First-principles data

compound, case, method, remark, shift of the top interface's electron barrier from the unmodified interface's [eV]
a shorted capacitor of wurtzite Al0.67Sc0.33N (0001) between Mo(110) electrodes, "8 cation planes thick, ordered alloy with zigzag chains of the rarer cation, bcc Mo strained to fit the film, single domain, with Ti in place of the metal of the electrode's first plane at its top interface, polarized toward the top interface", LDA on r2SCAN+rVV10 geometries, not checked against measurements; an interface reacted, -0.51